HSE06 + SOC gives hole carriers in CaAsO$_3$ (space group P-1) a peak thermoelectric power factor per relaxation time at 300 K of 8.4 ×10¹⁰ W/(m K² s), a peak thermoelectric power factor per relaxation time at 600 K of 11 ×10¹⁰ W/(m K² s) and a peak thermoelectric power factor per relaxation time at 900 K of 11 ×10¹⁰ W/(m K² s).
r²SCAN+rVV10 predicts that Ba4TeSeS2 (space group P2/m) (at 600 K) has a phonon frequency at which cumulative κ$_{lat}$ reaches 50% of the total of 36 cm^-1 and a phonon frequency at which cumulative κ$_{lat}$ reaches 90% of the total of 82 cm^-1.
r²SCAN+U predicts that the magnesium nickel fluoride MgNiF$_5$ (space group P2$_1$/c) (at 600 K) has a phononic part of the thermal conductivity for heat flow along the crystallographic a axis of 2.1 W/m·K, a κ$_{ph}$ ∥ b of 2.5 W/m·K and a κ$_L$ along c of 1.7 W/m·K.
HSE06 + SOC gives holes in pyrochlore La2Ti2O7 (space group Fd-3m) a peak thermoelectric power factor per relaxation time at 300 K of 29 ×10¹⁰ W/(m K² s), a peak thermoelectric power factor per relaxation time at 600 K of 42 ×10¹⁰ W/(m K² s) and a peak thermoelectric power factor per relaxation time at 900 K of 42 ×10¹⁰ W/(m K² s).